Simulation summary

With r2SCAN+rVV10, we obtain for the (100) surface of Cs2AsTe3 [P21/c] an E_surf of 0.27 J m-2.

With r2SCAN, we obtain for TbPdGe (210) [Pnma, no. 62] an E_vac − EF of 3.87 eV.

Calculations on PrAgZnAs2 [P3m1] with HSE06 (remark: 4f levels left out) yield a computed Eg (direct) of 0.60 eV and a computed energy gap including spin-orbit interaction of 0.47 eV.

Calculations on LiScSi2O6 [C2/c] with an optimally tuned hybrid (PBE-based) yield a min. direct gap minus Eg (optimally tuned hybrid DFT) of 0.13 eV, a tuned amount of Fock exchange in the short range of 35.4 % and a quadratic spread of the Wannier function used to tune the functional of 0.90 Å².

Calculations on Cs12CrIr3F28 [Immm, no. 71] with HSE06 yield a computed band gap of 1.36 eV.

Calculations on Ta12Al3C8 [P63/mcm, no. 193] with r2SCAN yield a heat of formation of -0.67 eV atom⁻¹.

Calculations on BaCdS2 [Pnma] with r2SCAN+rVV10 yield a calculated density of 4.95 g/cm3, an energy relative to competing phases of 13 meV/atom and a cohesive energy of 4.05 eV atom⁻¹.

Calculations on a neutral N vacancy in ZrTi2N2 [R-3m] (N-rich) with r2SCAN yield a formation energy of 4.09 eV.